First-principles data

Fe3Cr5S12 [P1]; r2SCAN; ρ 3.71 g/cm^3; ΔE vs. competing phases 39 meV/atom; cohesive energy (E_coh) 4.17 eV/atom
RbMnO2 [Pmmn]; r2SCAN+U+rVV10; ρ 5.03 g/cm^3; ΔE vs. competing phases 64 meV/atom